DFT results

Task: estimate the HSE06 result for CuAu-ordered Ga2PAs (P-4m2).
Answer: calculated smallest direct gap 1.702 eV
Experiment gives GaP0.5As0.5 (alloy, F-43m) a smallest direct gap of 2.04 eV (polycrystal, 1e+17 carriers per cm³, 300 K, electroreflectance).

Q: What does LDA give for Pb₃ZrTi₂O₉ (Cmmm) (P = 7.5 GPa)?
A: The calculated smallest direct gap is 1.995 eV.